DFT results

- Pd4InSn (C2/m): r²SCAN unscreened Drude plasma frequency ħω_p 7.17 eV, lowest principal unscreened plasma frequency 6.99 eV, −Re(ε)/Im(ε) at a wavelength of 633 nm 0.76, solar absorptance of an opaque sample 30 %, luminous transmittance T_lum for a 10 nm thin film 43 %, bandwidth of hyperbolic dispersion 0.00 eV
- Rb2Cd2PuTe4 (C2/m, #12): HSE06 calculated E_g 0.43 eV
- HgCrBr3 (R-3, #148): r2SCAN+U+rVV10 main component V_zz of the EFG tensor at Cr 0.194 ×10²¹ V/m², asymmetry parameter of the electric field gradient at Cr 0.00, abs(C_Q) for Cr 0.705 MHz, highest-frequency Cr NQR line 0.352 MHz, main component V_zz of the EFG tensor at Br -28.5 ×10²¹ V/m², asymmetry parameter of the electric field gradient at Br 0.18
- Ti2MnPt (P4/mmm, #123): r²SCAN average Bader volume of Ti 10.4 Å³, average Bader volume of Mn 16.0 Å³, average Bader volume of Pt 23.9 Å³
- Cu2PtSn (Pmmn): r²SCAN interband contribution to ε_2 at 3 eV 12, interband contribution to ε_2 at 5 eV 7.3
- Hf2Ti3Bi2 (C2/m, #12): r²SCAN max. atomic-sphere spin moment m_s 1.09 Bohr magnetons
- La3IrPd (P-1, #2): r²SCAN main component V_zz of the EFG tensor at Pd 9.45 ×10²¹ V/m², asymmetry parameter of the electric field gradient at Pd 0.58, abs(C_Q) for Pd 151 MHz, highest-frequency Pd NQR line 42.7 MHz
- LiAu3TiTe4 (P-43m, #215): r2SCAN+rVV10 n-type DOS effective mass 12 m₀, effective conduction band density of states (300 K) 1e+21 cm⁻³, spacing of the two lowest CBs 0.02 eV, hole mass 0.46 m₀, DOS effective mass m*_DOS (holes) 0.93 m₀, effective density of states for holes at room temperature 2.2e+19 cm⁻³